Compound & Symmetry & Case & Theory & Surface energy [J/m²] \\
\hline
LiPF6 & Fm-3m & (001) surface, 14.6 Å film & r2SCAN+D4 & 0.18 \\